Calculated properties

LAK run on Ag1 Pt1 Ti1 (I4mm, tetragonal) (remark: doubtful: it includes the strain energy of another functional's geometry) finished: formation energy = -0.48 eV/atom
r²SCAN-L run on Cu3 P1 S4 (P-43m, cubic) finished: formation energy = -0.31 eV/atom